According to r2SCAN meta-GGA, AlCrV3 (C2/m) (remark: metallic, and in good metals electrons carry most of the heat) has a B/G ratio of 1.91, a P-wave velocity VP of 6.22 km s⁻¹, a transverse sound velocity of 3.45 km s⁻¹, a Debye sound velocity vD of 3.85 km s⁻¹, a T_Debye of 478 K and a glass limit of κ_lat of 1.3 W m-1 K-1.